Calculated properties

Q: What does DFT (r2SCAN) give for a tellurium atom occupying a boron lattice site in zinc-blende BP (1 in 27)?
A: The substitution energy E_sub is 8.23 eV.

Task: estimate the hybrid DFT (HSE06) result for La2Rh2Pd(100) surface [P4/mbm] (7.4 Å film).
Answer: calculated bandgap 0.00 eV

Q: What does N12 give for Ti6CoCu(100) surface [I4/mmm] (6.3 Å film)?
A: The electronic density of states near the Fermi level (within about 0.2 eV) is 1.506 states/eV per atom.

Task: estimate the hybrid DFT (HSE06) result for a neutral B interstitial in Mg2ScZn9 [C2/m] (36-atom cell).
Answer: electronic density of states near the Fermi level (within about 0.4 eV) 0.270 states/eV per atom

Task: estimate the DFT-PBEsol result for Sc3Hf4Zr4 [Immm].
Answer: frequency of the lowest Γ-point optical mode (negative values denote imaginary frequencies) 29.42 cm-1

Q: What does r2SCAN+SOC give for Ba substituting for Sr (next to 1 Au and 2 Pd) in Sr8Pd5Au [I-4] (1 in 16)?
A: The electronic density of states near the Fermi level (within about 0.4 eV) is 0.465 states/eV per atom.

Q: What does PBEsol+D3 give for SiC(010) surface [Amm2] (12.6 Å film)?
A: The WF is 4.23 eV.
In experiments on SiC (phase not stated), the work function is 3.5 eV (effective Richardson value, thermionic emission).

Q: What does DFT (r2SCAN) give for PbCO3 [R32]?
A: The calculated bandgap is 3.60 eV.
As measured, PbCO3 (Pnma) has a band gap of 4.4 eV.

Task: estimate the DFT (r2SCAN) result for the (001) surface of Sc5Sb4Se [Immm] (10.1 Å film).
Answer: WF 3.99 eV

Q: What does r2SCAN+D3(BJ) give for InGa3Al2N6 [Pmm2] (remark: doubtful: it includes the strain energy of another functional's geometry)?
A: The formation energy is -0.89 eV per atom.

Task: estimate the BEEF-vdW result for a (110) film of CaLa (about 10 Å thick ({100} on the underlying cubic axes)).
Answer: electronic density of states near the Fermi level (within about 0.2 eV) 1.600 states/eV per atom

Task: estimate the DFT (r2SCAN) result for Th2NSbO(100) surface [I-4m2] (10.0 Å film) (remark: doubtful: it includes the strain energy of another functional's geometry).
Answer: E_surf 1.53 J/m^2

Task: estimate the DFT (r2SCAN) result for BaMgCu2 [P63/mmc].
Answer: electronic density of states near the Fermi level (within about 0.4 eV) 0.500 states/eV per atom

Task: estimate the DFT-PBEsol result for V4Fe5Ga [P4/mmm].
Answer: elastic stiffness constant C13 195.2 GPa, elastic stiffness constant C33 304.9 GPa, elastic stiffness constant C44 91.42 GPa, maximum local spin moment 0.955 μ_B, νH 0.345 and longitudinal wave speed cL in a polycrystal 6.536 km/s

Task: estimate the DFT (LDA) result for Al3B5N5P3 [Cm].
Answer: conduction-band effective mass 0.94 m₀

Q: What does hybrid DFT (HSE06) give for AgInS2 [C2/m]?
A: The calculated bandgap is 1.99 eV.
Experiment gives AgInS2 (chalcopyrite, I-42d) a band gap of 1.87 eV (direct).

Q: What does r2SCAN-L give for BaH4O2Br2(001) surface [C2/c] (15.2 Å film) (remark: doubtful: it includes the strain energy of another functional's geometry)?
A: The E_surf is 0.23 J/m^2.

Task: estimate the HSE06@PBE result for Mg2Zn4InGa3O12 [Pm].
Answer: calculated bandgap 2.65 eV

Q: What does HSE12 give for Nb2Mn2Ni2AlGa [P-4m2] (remark: doubtful: it includes the strain energy of another functional's geometry)?
A: The NbMnNiAl–NbMnNiGa mixing energy (F-43m endmembers as reference) is -0.805 meV/atom.

Q: What does r2SCAN+SOC give for Au8Ge(110) surface [I4/mmm] (18.5 Å film)?
A: The calculated bandgap is 0.00 eV.

Q: What does HISS give for the (001) surface of NiTi2O5 [Cmcm] (9.8 Å film)?
A: The E_vac − E_CBM is 2.76 eV.

Q: What does DFT (r2SCAN) give for a neutral Ti vacancy (next to 4 Nb, 4 Pt and 6 Ti) in Ti4Nb3Pt2 [P-3m1] (36-atom cell)?
A: The average displacement of first-nearest-neighbor atoms away from the defect site is -0.034 angstrom and the largest host-atom relaxation distance is 0.189 angstrom.

Task: estimate the MACE-MPA-0 (machine-learned potential) result for LaFeCoB2 [I-4m2].
Answer: elastic stiffness constant C44 38.67 GPa, νH 0.271, longitudinal wave speed cL in a polycrystal 5.339 km/s, shear sound speed (polycrystalline) 2.994 km/s and Debye temperature ΘD from the average sound velocity 419.6 K

Q: What does DFT-PBEsol give for a neutral vacancy on the yttrium sublattice (site 3 of 3) in Y5PdCu4 [P4/mmm] (40-atom cell)?
A: The electronic density of states near the Fermi level (within about 0.4 eV) is 0.720 states/eV per atom.

Task: estimate the DFT (r2SCAN) result for a bismuth atom occupying an antimony lattice site in Ag2SnSbTe4 [P2/m] (1 in 4).
Answer: substitution energy E_sub -0.27 eV

Q: What does DFT (r2SCAN) give for Rb2Cd2OSe2(010) surface [C2/m] (4.3 Å film)?
A: The E_vac − E_CBM is 1.28 eV.

Task: estimate the hybrid DFT (HSE06) result for a neutral molybdenum antisite on the selenium site (site 2 of 4) in TaW2MoSe8 [P-6m2] (36-atom cell).
Answer: electronic density of states near the Fermi level (within about 0.4 eV) 0.310 states/eV per atom

Task: estimate the DFT (r2SCAN) result for Ti2Fe3Pt4 [C2/m].
Answer: incompressibility 204 GPa

Task: estimate the MS-PBEl result for ThOsSi3 [I4mm] (remark: doubtful: it includes the strain energy of another functional's geometry).
Answer: formation energy -0.58 eV per atom

Task: estimate the hybrid DFT (HSE06) result for Rh4Ni2In2BC [I4/mmm].
Answer: formation energy -0.39 eV per atom

Q: What does PET-MAD-S 1.6 (machine-learned potential) give for a neutral vacancy on the copper sublattice in LaCu2Ga3 [P6/mmm] (36-atom cell, from the pure elements)?
A: The ΔEf is 0.24 eV.

Task: estimate the DFT-PBEsol result for the (001) surface of PtSbSe [P213] (12.7 Å film).
Answer: electronic density of states near the Fermi level (within about 0.2 eV) 0.279 states/eV per atom